We ran MACE-MPA-0 (machine-learned potential) on MoTa2W3 [P2/m, No. 10] (remark: without LO-TO splitting) and found that its top zone-centre optical mode is 219 cm-1.
When Os2Se5 [C2/m] is calculated with DFT (r2SCAN) (remark: without LO-TO splitting), the top zone-centre optical mode is 389 cm-1.
We ran DFT-PBEsol on NaLaS2 [R-3m] (remark: without LO-TO splitting) and found that its top zone-centre optical mode is 241 cm-1.
When Cu2PdSn [P4/mmm, No. 123] is calculated with DFT-PBEsol, the crystallographic density Dx is 10.10 g/cm^3, the ⟨dNN⟩ is 2.732 Å, the mean bond length at the Pd site for 12-fold coordination is 2.735 Å and the mean bond length at the Cu site for 12-fold coordination is 2.735 Å.
We ran WC on Ni6SiAs [P4/mmm, No. 123] and found that its theoretical bandgap energy is 0.00 eV.
We ran rSCAN on MgCdPbZnSe4 [I-4, No. 82] (remark: doubtful: it includes the strain energy of another functional's geometry) and found that its energy of mixing ΔE_mix (reference states: Mg2PbZnSe4 and Cd2PbZnSe4, both in space group I-42m) is 0.304 meV/atom.
When RaAs2O6 [P-31m, No. 162] is calculated with r2SCAN+D3(BJ), the lowest optical phonon frequency at Γ (imaginary shown as negative) is 83.25 cm-1, the average high-frequency dielectric constant is 3.323, the long-wavelength refractive index n∞ averaged over polarisation directions is 1.823 and the optical birefringence (extraordinary minus ordinary) is -0.090.
We ran MACE-MPA-0 (machine-learned potential) on Rh4Ni [Immm, No. 71] and found that its lowest optical phonon frequency at Γ (imaginary shown as negative) is 104.4 cm-1.
When TaNi5 [Cmmm] (-0.75% biaxial strain in the (001) plane) is calculated with DFT (r2SCAN), the unit-cell edge length a is 3.569 Å, the unit cell dimension b is 10.52 Å, the unit-cell parameter c is 3.647 Å, the crystallographic density Dx is 11.50 g/cm^3, the ⟨dNN⟩ is 2.484 Å and the shortest Ta–neighbor distance in the first coordination shell is 2.508 Å.
When YRuCu [Imma, No. 74] is calculated with PET-OMat-S (machine-learned potential) (remark: without LO-TO splitting), the top zone-centre optical mode is 246 cm-1.
When Sc6Bi2SbS3 [C2/m] (+1.6% uniaxial strain along [010], other dimensions held) is calculated with DFT (r2SCAN) (remark: without LO-TO splitting), the top zone-centre optical mode is 291 cm-1.
When MoTi2SiC4 [P3m1, No. 156] is calculated with hybrid DFT (HSE06), the volume is 12.2 Å^3/atom.
We ran hybrid DFT (HSE06) on PtZn2 [P-3m1, No. 164] (remark: doubtful) and found that its Fermi velocity averaged over the Fermi surface is 10.51 10⁵ m/s.
We ran AM05 on MgZn2CdSTe3 [Pm] (remark: doubtful: it includes the strain energy of another functional's geometry) and found that its ΔEf is -0.55 eV atom⁻¹.
When ZnIn3AsTe4 [P1] is calculated with PET-OMat-S+D3(BJ) (machine-learned potential), the bulk modulus is 32 GPa.
We ran EAM (force field) on TiNi4Pt [F-43m, No. 216] and found that its lowest optical phonon frequency at Γ (imaginary shown as negative) is 67.60 cm-1.